First-principles data

When ordered Cs₀.₅K₀.₃₇₅Na₀.₁₂₅F (R-3m) is calculated with r²SCAN + SOC, the spin splitting ΔEVB is 0.00 meV, the valence-band linear Rashba/Dresselhaus spin-splitting coefficient is 0.00 eV Å, the spin-splitting energy ΔE (CB) is 0.00 meV and the linear spin-splitting coefficient of the conduction band is 0.00 eV Å. When C₁₅H₁₀BrClO (P-1) is calculated with r²SCAN + SOC, the spin splitting ΔEVB is 0.00 meV, the valence-band linear Rashba/Dresselhaus spin-splitting coefficient is 0.00 eV Å, the spin-splitting energy ΔE (CB) is 0.00 meV and the linear spin-splitting coefficient of the conduction band is 0.00 eV Å. When C7H7Cl2NO2S (P-1) is calculated with r²SCAN + SOC, the spin splitting ΔEVB is 0.00 meV, the valence-band linear Rashba/Dresselhaus spin-splitting coefficient is 0.00 eV Å, the spin-splitting energy ΔE (CB) is 0.00 meV and the linear spin-splitting coefficient of the conduction band is 0.00 eV Å. We ran r²SCAN + SOC on Zn₃P₂S₈ (P-4n2) and found that its spin splitting ΔEVB is 0.00 meV and its spin-splitting energy ΔE (CB) is 0.00 meV. When LaBiO₃ (Pnma) is calculated with r²SCAN + SOC, the spin splitting ΔEVB is 0.00 meV, the valence-band linear Rashba/Dresselhaus spin-splitting coefficient is 0.00 eV Å, the spin-splitting energy ΔE (CB) is 0.00 meV and the linear spin-splitting coefficient of the conduction band is 0.00 eV Å. We ran r²SCAN + SOC on C₁₂H₁₅ClN₄O₇ (P-1) and found that its spin splitting ΔEVB is 0.00 meV, its valence-band linear Rashba/Dresselhaus spin-splitting coefficient is 0.00 eV Å, its spin-splitting energy ΔE (CB) is 0.00 meV and its linear spin-splitting coefficient of the conduction band is 0.00 eV Å. When C₂H₈I₃NSn (Pna2₁) is calculated with r²SCAN + SOC, the spin splitting ΔEVB is 0.00 meV and the spin-splitting energy ΔE (CB) is 10 meV. We ran r²SCAN + SOC on C₁₄H₁₄F₃NO₂ (P-1) and found that its spin splitting ΔEVB is 0.00 meV, its valence-band linear Rashba/Dresselhaus spin-splitting coefficient is 0.00 eV Å, its spin-splitting energy ΔE (CB) is 0.00 meV and its linear spin-splitting coefficient of the conduction band is 0.00 eV Å. We ran r²SCAN + SOC on ThB₄O₈ (C2/c) and found that its spin splitting ΔEVB is 0.00 meV, its valence-band linear Rashba/Dresselhaus spin-splitting coefficient is 0.00 eV Å, its spin-splitting energy ΔE (CB) is 0.00 meV and its linear spin-splitting coefficient of the conduction band is 0.00 eV Å. We ran r²SCAN + SOC on La₂H₂TeSe (P-3m1) and found that its spin splitting ΔEVB is 0.00 meV, its valence-band linear Rashba/Dresselhaus spin-splitting coefficient is 0.00 eV Å, its spin-splitting energy ΔE (CB) is 0.00 meV and its linear spin-splitting coefficient of the conduction band is 0.00 eV Å. We ran r²SCAN + SOC on SrLaCuSe₃ (Pnma) and found that its spin splitting ΔEVB is 0.00 meV, its valence-band linear Rashba/Dresselhaus spin-splitting coefficient is 0.00 eV Å, its spin-splitting energy ΔE (CB) is 0.00 meV and its linear spin-splitting coefficient of the conduction band is 0.00 eV Å. We ran r²SCAN + SOC on FrNaPbF6 (P312) and found that its spin splitting ΔEVB is 29 meV and its spin-splitting energy ΔE (CB) is 0.00 meV. We ran r²SCAN + SOC on Cs2TeBr2F4 (I4/mmm) and found that its spin splitting ΔEVB is 0.00 meV, its valence-band linear Rashba/Dresselhaus spin-splitting coefficient is 0.00 eV Å, its spin-splitting energy ΔE (CB) is 0.00 meV and its linear spin-splitting coefficient of the conduction band is 0.00 eV Å. When SrVF₇ (P2₁/m) is calculated with r²SCAN + SOC, the spin splitting ΔEVB is 0.00 meV, the valence-band linear Rashba/Dresselhaus spin-splitting coefficient is 0.00 eV Å, the spin-splitting energy ΔE (CB) is 0.00 meV and the linear spin-splitting coefficient of the conduction band is 0.00 eV Å. We ran r²SCAN + SOC on C₁₂H₁₀ClIN₂ (P-1) and found that its spin splitting ΔEVB is 0.00 meV, its valence-band linear Rashba/Dresselhaus spin-splitting coefficient is 0.00 eV Å, its spin-splitting energy ΔE (CB) is 0.00 meV and its linear spin-splitting coefficient of the conduction band is 0.00 eV Å. When PbAcO₂F (P2₁/m) is calculated with r²SCAN + SOC, the spin splitting ΔEVB is 0.00 meV, the valence-band linear Rashba/Dresselhaus spin-splitting coefficient is 0.00 eV Å, the spin-splitting energy ΔE (CB) is 0.00 meV and the linear spin-splitting coefficient of the conduction band is 0.00 eV Å.